Calculated properties

r2SCAN meta-GGA run on tetragonal Ti3WCo2 (101) (space group P4/mmm, #123), film thickness 11.5 Å finished: γ_surf = 2.8 J m-2
OFR2 run on rhombohedral ordered Mg0.25Cd0.5Zn0.25S (space group R3m, #160) finished: calculated max. energy gap near EF = 1.579 eV, calculated energy separation between the highest filled and lowest empty states = 1.579 eV
GGA-PBEsol run on tetragonal ordered In0.2Ga0.4Al0.4N (space group I4mm, #107) finished: lowest q = 0 optical phonon frequency ν_opt (minus sign if imaginary) = 107.9 cm^-1
HSE06 hybrid DFT run on cubic Cu3Ge (311) (space group Pm-3m, #221), film thickness 5.5 Å finished: WF = 4.4 eV; vs experiment: Cu3Ge (ε1 (orthorhombic), Pmmn): work function = 4.47 eV (film, epitaxial on c-plane sapphire, twinned, average over surface, KPFM)
OFR2 run on rhombohedral Zr2Mo2C3 (space group R3m, #160), neutral zirconium interstitial (Zr_i), 28-atom cell, chemical potentials of the pure elements (remark: doubtful: it includes the strain energy of another functional's geometry) finished: E_f = 3.7 eV
GGA-PBEsol run on YZnGa5 (space group P4/mmm), neutral Ga vacancy (11-fold site), 28-atom cell, from the pure elements finished: E_f = 0.5 eV
r2SCAN meta-GGA run on hexagonal Au2Ag7 (space group P-62m, #189), zinc substitutional on silver (ZnAg) (11-fold site), 1-in-21 replacement finished: a-axis length = 7.973 Å, length of lattice vector c = 2.841 Å, average distance from the impurity site to the 11 nearest atoms = 2.791 Å, relative variation of the volume per atom = -0.750 %
BEEF-vdW run on ordered Mg0.25Cd0.5Hg0.25Te, thin film exposing the (11-20) face, thickness of about 9 Å, with substitution of the outermost Te by S finished: calculated energy band gap = 1.0 eV
optB88-vdW run on cubic MnPdNi4 (space group F-43m, #216), neutral nickel antisite on the palladium site (NiPd), 24-atom cell, chemical potentials of the pure elements (remark: doubtful: it includes the strain energy of another functional's geometry) finished: E_f = 0.4 eV
r2SCAN meta-GGA run on monoclinic Sr2Pd4As3 (space group C2, #5), neutral arsenic vacancy (VAs) (4-fold site), cell size N_atoms = 36 finished: electronic density of states near the Fermi level (within about 0.4 eV) = 0.427 states/eV per atom
r2SCAN meta-GGA run on tetragonal Fe2CoPtNi2 (space group P4mm, #99) finished: electronic density of states near the Fermi level (within about 0.2 eV) = 0.812 states/eV per atom, DOS spin polarization near EF = -64.12 %, maximum site-projected spin moment = 2.962 Bohr magnetons
HSE06 hybrid DFT run on ordered In0.5Ga0.5P0.75As0.25, thin film exposing the (11-20) face, ~10 Å thick, indexed on the ordered crystal's axes, outermost As replaced by Sb finished: ionisation energy = 5.4 eV
r2SCAN meta-GGA run on tetragonal Nb7Ru (space group I4/mmm, #139), neutral niobium vacancy (VNb) (site 3 of 3), 32-atom supercell, Nb-rich conditions finished: E_f = 3.5 eV
HSE06 hybrid DFT run on tetragonal Rb2NaHoF6 (space group I4/m, #87), cesium substitutional on rubidium (CsRb), 1-in-6 replacement finished: calculated max. energy gap near EF = 7.515 eV, calculated energy separation between the highest filled and lowest empty states = 7.515 eV, total spin moment ms of the cell = 12 Bohr magnetons, maximum site-projected spin moment = 3.934 Bohr magnetons
r2SCAN+D3(BJ) run on orthorhombic TiPdSi (space group Pnma, #62) finished: formation energy per atom = -0.9 eV/atom
rev-vdW-DF2 run on VSn2S4Se2 (space group C2/m), sheet, 2 layers (remark: doubtful: the cells may differ in a second way, such as a distortion that only some of them made, so their differences needn't come from the stated change) finished: calculated energy band gap = 0.0 eV
GGA-PBEsol run on monoclinic CdHg2C3N6 (space group C2/m, #12) (remark: doubtful: two programs disagree under PBEsol) finished: calculated energy band gap = 0.9 eV
PET-OMat-S (machine-learned potential) run on tetragonal Al2GeTe (110) (space group I-42d, #122), film thickness 19.0 Å finished: γ_surf = 0.5 J m-2
AM05 run on trigonal ordered NaNbSe1.5S0.5 (space group P3m1, #156), neutral interstitial hydrogen (H_i), cell size N_atoms = 32 finished: calculated max. energy gap near EF = 0.364 eV, calculated energy separation between the highest filled and lowest empty states = 0.000 eV
HSE06 hybrid DFT run on tetragonal ordered PdIn0.5Ga0.5 (space group P4/mmm, #123), silicon substitutional on indium (SiIn), 1-in-8 replacement finished: electronic density of states near the Fermi level (within about 0.4 eV) = 0.270 states/eV per atom
HSEsol+SOC run on triclinic PbCdS2 (space group P1, #1), zinc substitutional on cadmium (ZnCd) (site 3 of 3), 1-in-6 replacement finished: calculated max. energy gap near EF = 1.265 eV, calculated energy separation between the highest filled and lowest empty states = 1.265 eV
r2SCAN meta-GGA run on rhombohedral Sc4HfN4 (space group R-3m, #166), neutral nitrogen vacancy (VN) (next to 3 Hf and 3 Sc), cell size N_atoms = 36 finished: electronic density of states near the Fermi level (within about 0.4 eV) = 0.355 states/eV per atom
HSE06 hybrid DFT run on monoclinic ScInGaN3 (space group Cm, #8), neutral gallium interstitial (Ga_i), cell size N_atoms = 36 (remark: doubtful) finished: calculated max. energy gap near EF = 0.964 eV
r2SCAN meta-GGA run on NbMoAg2Al4 (space group Pmm2), Cu substituting for Ag (next to 2 Ag, 6 Al, 2 Mo and 2 Nb), 1 in 8 finished: electronic density of states near the Fermi level (within about 0.4 eV) = 0.622 states/eV per atom
r2SCAN+rVV10 run on 4Hb-TaSe2, silicon substitutional on selenium (SiSe) (site 1 of 2), 1-in-24 replacement finished: substitution energy E_sub = 2.4 eV
r2SCAN meta-GGA run on monoclinic Si7C5 (space group Pm, #6), neutral silicon vacancy (VSi) (site 7 of 7), cell size N_atoms = 24 finished: average outward relaxation of the first-neighbor shell around the defect = -0.159 Å, displacement d_max of the most displaced host atom = 0.629 Å
HSE06 hybrid DFT run on tetragonal Co4Ni5 (001) (space group I4/mmm, #139), film thickness 6.9 Å finished: calculated energy band gap = 0.0 eV
r2SCAN meta-GGA run on tetragonal Sr2MnGe2OS6 (space group P-421m, #113) (remark: not the ground state) finished: a-axis length = 9.545 Å, length of lattice vector c = 6.216 Å; vs experiment: a = 9.51 Å (tetragonal)
MS0 run on tetragonal Sr3Ni4Sb4 (space group I-42m, #121), calcium substitutional on strontium (CaSr), 1-in-9 replacement finished: electronic density of states near the Fermi level (within about 0.4 eV) = 0.574 states/eV per atom
r2SCAN+D3(BJ)-ATM run on monoclinic Rb2SrSn2Se4 (010) (space group C2/m, #12), film thickness 8.4 Å (remark: doubtful: it includes the strain energy of another functional's geometry) finished: γ_surf = 0.4 J m-2
r2SCAN+D3(BJ)-ATM run on tetragonal RbK2PtO4 (100) (space group I-4m2, #119), film thickness 6.3 Å finished: WF = 4.0 eV
HSE03 run on trigonal ZnRe2O8 (space group P-3m1, #164), 2D slab, thickness of 2 layers finished: calculated energy band gap = 5.1 eV